Computed values

Task: estimate the r2SCAN+rVV10 result for wurtzite Al0.75Sc0.25N with substitutional Zn on 12.5% of cations, charge-compensated by N vacancies on 4.17% of the N sublattice (stress-free, one quasi-random Al30Sc12Zn6N46 cell).
Answer: volume per cation site 22.96 Å³, c/a ratio 1.535 and mean internal parameter u 0.4038

Q: What does r2SCAN+rVV10 on rescaled rev-vdW-DF2 geometries give for O in place of one Mo atom 0.6 Å below the Si-terminated Mo3Si(110) surface (O relaxes off the site) (remark: the same calculation in rev-vdW-DF2 missed its lab check on pure metals; metastable, as the impurity lies lower away from the site)?
A: The substitution energy (O taken from gaseous H2O minus H2, Mo returned to solid Mo) is 2.15 eV and the segregation energy (from the like site 4.1 Å deep, negative if this site is favored) is -0.79 eV.

Task: estimate the RPBE//r2SCAN+rVV10 result for the reaction O-H* + HfCp2Cl2 → O-Hf(C5H5)2Cl* + HCl (first ligand exchange) on hydroxylated (101) surface of α-cristobalite SiO2, 4.9 OH nm⁻², all single silanols (1.63 nm² cell) (remark: not checked against measurements).
Answer: adsorption energy before reaction (negative if bound) 0.11 eV, reaction energy (from the separated reactants to the separated products) 0.70 eV, reaction energy (from the separated reactants to the separated products, at the best site found) 0.41 eV, reaction energy (from the separated reactants to the adsorbed products, before desorption) 0.57 eV and desorption energy of the gaseous product 0.13 eV

Task: estimate the HSE06 hybrid DFT result for hydrogen interstitial close to the amorphous ZrO2/amorphous Al2O3 interface (3.3 Å into the amorphous ZrO2 from interface 1, bonded to 1 O at charge +1, bonded to 2 Zr at charge -1) (remark: one site in one model; this method missed its lab check; includes rebonding).
Answer: mass-weighted displacement ΔQ between the charge states (+1/-1) 8.8 amu^½ Å

Q: What does one-shot HSE06 on r2SCAN+rVV10 orbitals and geometries give for a free-standing (110) film of 6 cation layers cut from tetragonal (P42/nmc) Hf0.5Zr0.5O2 (indexed on a 3.6 × 3.6 × 5.2 Å cell, Hf and Zr in alternate planes, at -3% biaxial strain, bare) (remark: not checked against measurements; it may have no barrier to the lower form; only metastable; the k-mesh can miss a band edge)?
A: The electron affinity (from the bulk band edge, mean of both faces) is 3.26 eV.

Task: estimate the rev-vdW-DF2 result for CNC on Co(0001).
Answer: shortest bond from adsorbate C to surface Co 1.88 Å, shortest bond from adsorbate N to surface Co 2.07 Å and C-N bond length within the adsorbate 1.36 Å

Q: What does HSE06 on r2SCAN geometries give for an O atom (of a hydroxyl; neighbours Zn at 2.00 Å (which has 5 O), Ga at 2.05 Å (6 O), In at 2.25 Å (6 O); H at 0.975 Å; 0.97 Å from the defect) at interstitial H (charge -1; as a hydroxyl; nearest metals Zn at 2.5 Å, Ga at 2.8 Å, In at 2.9 Å, Zn at 3.0 Å and Ga at 3.1 Å) in melt-quenched amorphous InGaZnO4 (quench rate 270 K/ps) (remark: such values missed their lab check; a learned potential made the glass; metals trap two of the electrons, and in HSE06 such forms are almost never as stable as charge +1; includes a lasting rearrangement of the glass)?
A: The quadrupole coupling C_Q of ¹⁷O is -6.65 MHz and the field-gradient asymmetry η is 0.13.

Task: estimate the RPBE//rev-vdW-DF2 result for atomic H adsorbed on Co/Si-terminated CoSi(100) precovered with 3.8 CO per nm² (1.56 nm² cell) (remark: the same calculation in rev-vdW-DF2 missed its lab check on clean surfaces).
Answer: formation energy (against H2(g)) -0.05 eV